Simulation summary

crystal; theory; remark; result
a-Al18.3Hf8.6Si5.7Nb3.2O64.2; r2SCAN with HSE06's shift; a learned potential made the glass; "computed Tauc bandgap E_g 4.576 eV; refractive index at 633 nm 1.816"
amorphous Hf42Ti24Si19Al15 oxide; r2SCAN+rVV10; a learned potential made the glass; "harmonic specific heat at 100 K 0.153 J/g·K; harmonic specific heat at 150 K 0.238 J/g·K; harmonic specific heat at 200 K 0.307 J/g·K; harmonic specific heat at 250 K 0.362 J/g·K; harmonic specific heat at 300 K 0.404 J/g·K; harmonic specific heat at 400 K 0.460 J/g·K"
a-Hf15.7Al9.1Zr7.7Ti2.4O65.2; r2SCAN+rVV10; a learned potential made the glass; "Cahill-Pohl lower limit to the thermal conductivity at 300 K 1.0 W/m-K; high-temperature limit of the Cahill-Pohl minimum thermal conductivity 1.2 W/m-K; compressional wave velocity 5.35 km s⁻¹; transverse speed of sound 2.78 km s⁻¹"
a-Al18.2Hf18.2O63.6; r2SCAN+rVV10; "a learned potential made the glass; this method failed its lab check; its conductivities tend to be low"; "harmonic (Allen-Feldman) thermal conductivity at 100 K 0.377 W/m-K; harmonic (Allen-Feldman) thermal conductivity at 150 K 0.562 W/m-K; harmonic (Allen-Feldman) thermal conductivity at 200 K 0.711 W/m-K; harmonic (Allen-Feldman) thermal conductivity at 250 K 0.825 W/m-K; harmonic (Allen-Feldman) thermal conductivity at 400 K 1.02 W/m-K; harmonic (Allen-Feldman) thermal conductivity at 500 K 1.08 W/m-K"